Computed values

LDA predicts that Li4OBrCl (space group Cmcm) has an energy relative to the composition-weighted average of Li4OBr2 and Li4OCl2 in their I4/mmm forms of 5.783 meV/atom.
PBEsol+D3 gives orthorhombic ordered Li4OBr0.5Cl1.5 (space group Amm2, orthorhombic) an energy relative to the composition-weighted average of Li4OBr2 and Li4OCl2 in their I4/mmm forms of 4.201 meV/atom.